DFT results

We ran r²SCAN on monoclinic silicon diphosphate (space group P2₁/c) and found that its elastic constant (C11) is 173 GPa, its elastic constant (C12) is 38.5 GPa, its elastic constant (C13) is -21.8 GPa, its elastic constant (C22) is 137 GPa, its elastic constant (C23) is 36.3 GPa and its elastic constant (C33) is 202 GPa.

We ran r²SCAN on monoclinic RhSbO₄ (space group P2₁/c) and found that its elastic constant (C11) is 298 GPa, its elastic constant (C12) is 210 GPa, its elastic constant (C13) is 151 GPa, its elastic constant (C22) is 244 GPa, its elastic constant (C23) is 172 GPa and its elastic constant (C33) is 422 GPa.

When orthorhombic Ca₅MgIn₆ (space group Immm) is calculated with r²SCAN, the elastic constant (C11) is 71.4 GPa, the elastic constant (C12) is 28.6 GPa, the elastic constant (C13) is 8.9 GPa, the elastic constant (C22) is 65.0 GPa, the elastic constant (C23) is 28.6 GPa and the elastic constant (C33) is 80.5 GPa.

When triclinic C₁₀H₆N₄O₅Zn (space group P1̄) is calculated with r²SCAN+rVV10, the elastic constant (C11) is 27.4 GPa, the elastic constant (C12) is 21.9 GPa, the elastic constant (C13) is 29.0 GPa, the elastic constant (C22) is 78.1 GPa, the elastic constant (C23) is 43.4 GPa and the elastic constant (C33) is 136 GPa.